SnHPO3 (space group No. 9) / r2SCAN+rVV10 / ¹¹⁹Sn QS 2.05 mm/s
Cs2SnO3 (space group No. 63) / r2SCAN+rVV10 / ¹¹⁹Sn QS 0.58 mm/s
BeSnF4 (space group No. 15) / r2SCAN+rVV10 / ¹¹⁹Sn QS 3.64 mm/s
Gd2SnSe2I4 (space group No. 164) / r2SCAN+rVV10 / ¹¹⁹Sn QS 0.10 mm/s